We ran r2SCAN+U on BaGa2O(PO4)2 [C2] and found that its density is 4.35 g/cm³ and its energy above competing phases is 92 meV/atom.
When Sc3MgAg4 [P4/mmm] is calculated with r²SCAN, the density is 6.29 g/cm³, the energy above competing phases is 13 meV/atom, the cohesive energy is 3.41 eV/atom and the states at Fermi level is 0.65 per eV per atom.
We ran r²SCAN on β-SrSi2 and found that its density is 3.50 g/cm³, its energy above competing phases is 11 meV/atom, its cohesive energy is 4.12 eV/atom and its states at Fermi level is 0.28 per eV per atom. When it is measured, the density is 3.51 g/cm³ (α-ThSi2 type, high-pressure high-temperature synthesised form, X-ray diffraction).
We ran r²SCAN on Ce2FeO5 [Pnma] and found that its density is 6.02 g/cm³, its energy above competing phases is 57 meV/atom and its cohesive energy is 6.44 eV/atom.
When ZnSiAsP [I212121] is calculated with r²SCAN, the density is 4.11 g/cm³, the energy above competing phases is 8 meV/atom and the cohesive energy is 3.43 eV/atom.
When Hf4NbC4 [I4/m] is calculated with r²SCAN, the density is 11.64 g/cm³, the energy above competing phases is 70 meV/atom, the cohesive energy is 7.83 eV/atom and the states at Fermi level is 0.46 per eV per atom.
We ran r²SCAN on LaMg3Ga2 [Cmmm] and found that its density is 4.21 g/cm³, its cohesive energy is 2.76 eV/atom and its states at Fermi level is 0.502 per eV per atom.
When Ti3GaC [Pm-3m] is calculated with r²SCAN, the density is 5.25 g/cm³, the energy above competing phases is 53 meV/atom, the cohesive energy is 5.60 eV/atom and the states at Fermi level is 0.56 per eV per atom.
When BiMgO3 [R3] is calculated with r²SCAN, the density is 7.41 g/cm³, the energy above competing phases is 76 meV/atom and the cohesive energy is 4.28 eV/atom.
When BiSbO5 [P212121] is calculated with r²SCAN, the density is 6.38 g/cm³, the energy above competing phases is 283 meV/atom and the cohesive energy is 3.74 eV/atom.
We ran r²SCAN on ε-FeSi and found that its density is 6.35 g/cm³, its cohesive energy is 4.94 eV/atom and its states at Fermi level is 0.328 per eV per atom. In the lab, it shows a density of 6.171 g/cm³ (FeSi type, X-ray).
We ran r²SCAN on Rb2Zn3O4 [C2/c] and found that its density is 5.15 g/cm³, its energy above competing phases is -28 meV/atom and its cohesive energy is 3.48 eV/atom.
We ran r²SCAN on Sr3TaAs3O [Pnma] and found that its density is 5.07 g/cm³, its energy above competing phases is -94 meV/atom and its cohesive energy is 4.80 eV/atom.
We ran optB86b-vdW on TiTaSe [P4/nmm] and found that its density is 9.31 g/cm³, its energy above competing phases is 32 meV/atom and its states at Fermi level is 0.58 per eV per atom.
When Heusler Co2MnGa [Fm-3m] is calculated with r²SCAN, the density is 8.81 g/cm³, the energy above competing phases is -9 meV/atom, the cohesive energy is 4.09 eV/atom and the states at Fermi level is 0.59 per eV per atom.
We ran r2SCAN+rVV10 on Ti2Sn [P63/mmc] and found that its density is 6.59 g/cm³, its energy above competing phases is 12 meV/atom, its cohesive energy is 4.84 eV/atom and its states at Fermi level is 0.28 per eV per atom.